Calculations on the band of the O-H stretch of hydrogen-bonded OH bonded to Si (one mode per cell) at the reacting site after the step O-MoCl4* + H2O → O-MoCl3(OH)* + HCl (earlier: MoCl5 binds at O-H and loses Cl as HCl) on SiO2(101) (α-cristobalite, 4.9 single silanols/nm²) (in-plane cell area of 1.6 nm²) with PBEsol (remark: such values missed their lab check in r2SCAN+rVV10; the product may have lower forms) yield a harmonic wavenumber of 3387 cm⁻¹.
Calculations on the band of the wag of SiH2 bonded to two Si (2 modes per cell) at the reacting site before the step H* + H* → H2(g) (with both atoms from the first of two neighbouring top atoms that aren't dimerised (SiH-H and SiH-H); each site atom also has an outer H) on H:Si(001)-2×1 (in-plane cell area of 2.4 nm²) with r²SCAN+rVV10 yield an intensity-weighted mean harmonic frequency of 662 cm⁻¹ and an ω_harm (D in place of H) of 502 cm⁻¹.
With PBEsol, we obtain for the band of the antisymmetric deformation of CH3 bonded to C (mixed with the antisymmetric deformation of CH3 bonded to O; 4 modes per cell) at the reacting site after the step O-H* + Hf(MeCp)2Me(OMe) → O-Hf(MeCp)2(OMe)* + CH4 on hydroxylated α-Al2O3(0001) (15.3 bridging OH/nm²) (in-plane cell area of 1.4 nm²) (remark: such values missed their lab check in r2SCAN+rVV10; the product may have lower forms) an intensity-weighted mean harmonic frequency of 1415 cm⁻¹.
Calculations on the band of the rock of NH2 bonded to Si (the higher in wavenumber of 2 such; 5 modes per cell) at the reacting site after the step N-MoF5* + N2H4 → N-MoF4(NHNH2)* + HF (earlier: MoF6 binds at N-H and loses F as HF; one surface proton had also moved) on β-Si3N4(0001) (NH2: 6.0 nm⁻², NH: 6.0 nm⁻²) (in-plane cell area of 1.5 nm²) with rev-vdW-DF2 (remark: such values missed their lab check in r2SCAN+rVV10; the product may have lower forms; less sure, as it couples to atoms that were held) yield an intensity-weighted mean harmonic frequency of 850 cm⁻¹.